Calculated properties

## Si solute at the bcc W Σ17(530)[001] STGB, interstitial, 3.42 solute atoms per nm²
r2SCAN results
remark: the solute changed the boundary's structure
d_min(Si-W): 2.44 Å
Bader partial charge on the Si solute: -0.47 e
Δδ_n (normal expansion, relative to clean GB): 0.31 Å

## amorphous In-Ga oxide (In:Ga = 3:1), Ga atom (neighbours O at 1.82, 1.88 and 1.94 Å; H at 1.55 Å; nearest metal In at 2.75 Å; 1.55 Å from the defect) at interstitial H (charge -1; as H on metal; nearest metals Ga at 1.6 Å, In at 2.3 Å, In at 3.0 Å, Ga at 3.4 Å and In at 3.5 Å)
r2SCAN results
remark: not checked against measurements; a learned potential made the glass; usually not the lowest form at this charge; includes a lasting rearrangement of the glass; without the cell's charged background, about 0.2 eV higher per unit of positive charge; with the core hole its sign may differ
initial-state contribution to the Ga 1s binding energy shift from the average over Ga atoms in the defect-free film: -0.04 eV
initial-state contribution to the Ga 1s binding energy shift, referenced to the same atom with no defect present: -0.30 eV